Computed values

With r²SCAN+D3(BJ), we obtain for W$_{3}$Mo$_{2}$S$_{5}$Se$_{5}$ (Cm, no. 8) a formation enthalpy of -0.85 eV per atom.
With r²SCAN+D3(BJ), we obtain for the (0 1 0) surface of Cd$_{2}$Zn$_{3}$S$_{5}$ (Cm, no. 8) (film 5.8 angstroms in thickness) a surface energy σ of 0.67 J m⁻².
Calculations on Hf substituting for Zr (HfZr) (next to 6 Cu and 6 P) in Zr$_{3}$Fe$_{2}$Cu$_{2}$P$_{4}$ (P-3m1, no. 164) (1/9 substitution) with DFT (PBEsol) yield a DOS near E$_{F}$ (about ±0.4 eV) of 0.486 states/eV per atom.
With DFT (PBEsol), we obtain for the (10-10) surface of K$_{4}$ZnSb$_{2}$ (R-3m, no. 166) (film 8.6 angstroms in thickness) an E$_{vac}$ − E$_{CBM}$ of 1.92 eV.
With hybrid DFT (HSE06), we obtain for Mn5Si3-type Ti$_{5}$Si$_{3}$ a DOS near E$_{F}$ (about ±0.4 eV) of 0.412 states/eV per atom.
Calculations on CdZn$_{4}$S$_{2}$Se$_{3}$ (Imm2, no. 44) with PET-OMat-S (machine-learned potential) yield a wavenumber of the lowest-lying optical phonon at the Brillouin zone centre (negative if imaginary) of 44.89 cm^-1.
Calculations on a neutral missing In atom (VIn) (site 2 of 5) in La$_{2}$CuIn$_{7}$ (P4mm, no. 99) (30-atom supercell, referenced to the pure elements) with r²SCAN+D3(BJ) yield an E$_{form}$ of -0.21 eV.
With TPSSh, we obtain for a neutral missing O atom (VO) (site 12 of 12) in CdGa$_{5}$Al$_{5}$O$_{16}$ (Cm, no. 8) (27-site supercell) a theoretical width of the largest electronic gap close to E$_{F}$ of 2.812 eV and a theoretical energy of the lowest unoccupied state relative to the highest occupied state of 2.812 eV.